DFT results

According to rev-vdW-DF2, W(CH3NCH2)_ads → W_ads + CH3NCH2_ads on tungsten (110) has a stretched W-N bond length in the TS geometry (bond breaking) of 2.90 Å, a ν_imag of the transition state (magnitude, slab frozen) of 160 1/cm, a Q_ads^TS (Bader, net) of -0.90 e and an E_ZPE(TS) − E_ZPE(IS) of -0.03 eV.